r²SCAN predicts that monoclinic GeRhSc₂Si [C2/m] has an average volume of scandium atoms by Bader partitioning of 11.5 Å^3, an average volume of rhodium atoms by Bader partitioning of 21.3 Å^3, an average volume of germanium atoms by Bader partitioning of 26.5 Å^3 and an average volume of silicon atoms by Bader partitioning of 15.9 Å^3.
r²SCAN predicts that monoclinic CrNa₂S₆Sb₂ [C2/m] has an average volume of sodium atoms by Bader partitioning of 9.6 Å^3, an average volume of chromium atoms by Bader partitioning of 9.8 Å^3, an average volume of antimony atoms by Bader partitioning of 18.7 Å^3 and an average volume of sulfur atoms by Bader partitioning of 29.8 Å^3.